HSE06 run on triclinic Ni₃Fe₄(PO₄)₆(001) (P1̄), a half-occupied layer of O termination above FeO, from the bulk band edges finished: electron affinity (EA) = 4.80 eV
r2SCAN with HSE06 band edges run on hexagonal calcium monophosphide (P6̄2m), Va_{P}, site 4h at 1/3 2/3 0.2, in the growth that favours it most (remark: further charges may be stable) finished: charge-state +1 formation energy (E_F at the VB maximum) = 0.29 eV
HSE06 run on α-silver(II) fluoride(010), F termination above Ag, from the bulk band edges finished: electron affinity (EA) = 6.55 eV
HSE06 run on BaMgTe2O7 (Ama2), S on O's site, site 8c at 0.01 0.14 0.69 finished: ε(+2/0) − E_v = 1.69 eV, E_c − ε(+2/0) = 2.13 eV
HSE06 run on SrTe3O8 (P42/m), (100) surface, ending in half a plane of O over O and 2 O, from the bulk band edges finished: electron affinity (EA) = 4.41 eV
PBE0 run on beta-gallium(III) oxide (C2/m), Si_{Ga}-Ca_{Ga} finished: E_b for Ca_{Ga}[0] + Si_{Ga}[+1] -> (Ca_{Ga}-Si_{Ga})[+1] (positive if bound) = 0.35 eV, E_b for Ca_{Ga}[-1] + Si_{Ga}[+1] -> (Ca_{Ga}-Si_{Ga})[0] (positive if bound) = 0.62 eV
r2SCAN run on hexagonal PrCd₂ (P6/mmm), Va_{Cd}[0], Cd-rich finished: ΔE_f = 1.45 eV
r2SCAN run on CaCu3Ti4O12 (Im-3), (110) surface, ending in 2 O over O, from the bulk band edges finished: electron affinity (EA) = 5.10 eV
r2SCAN with HSE06 band edges run on rhombohedral CdZn₄Se₅ (R3m), Zn_{Cd}, in the growth that favours it most (remark: Its formation energy is below zero at every Fermi level, so either the crystal takes up this defect in bulk, or a competing phase that would limit it isn't listed) finished: charge-state +1 formation energy (E_F at the VB maximum) = 0.11 eV, charge-state 0 formation energy (E_F at the VB maximum) = -0.20 eV
r2SCAN run on MnB4 (Pnnm), (010) surface, ending in B over B and Mn finished: E_vac − E_F = 5.20 eV
HSE06 run on Pr4NS3Cl3 (P63mc), (10-10) surface, ending in S over 2 Cl, from the bulk band edges (remark: 4f levels left out) finished: VBM depth below vacuum = 6.51 eV
r2SCAN with HSE06 band edges run on monoclinic Ba₅SrO₆ (C2/m), Va_{O}, site 8j at 0.24 0.34 0.74, in the growth that favours it most (remark: further charges may be stable) finished: charge-state +2 formation energy (E_F at the VB maximum) = -5.11 eV, charge-state +1 formation energy (E_F at the VB maximum) = -2.62 eV
r2SCAN run on B2 MnNi (Pm-3m), neutral Ni vacancy, Ni-rich finished: ΔE_f = 1.10 eV
r2SCAN run on B-niobium(V) oxide, pair of Nb_O and O_Nb antisite defects, charge: 0 (remark: ends as another defect, in which an exchanged atom lies far from the site that it was given) finished: site-exchange energy for two neighboring atoms = 10.72 eV
r2SCAN+rVV10 with HSE06 band edges run on rhombohedral K₃Ag₃As₂ (R3̄m), Se_{As}, in the growth that favours it most (remark: further charges may be stable) finished: E_form (E_F at midgap) = 0.87 eV
HSE06 run on aluminum nitride, O_{N}-Hf_{Al} finished: E_b for p-type limit, E_F = E_v (positive if bound) = -0.62 eV, E_b for E_F = E_v + E_g/2 (positive if bound) = -0.62 eV, E_b for n-type limit, E_F = E_c (positive if bound) = 1.73 eV, E_b for neutral defects (positive if bound) = 1.43 eV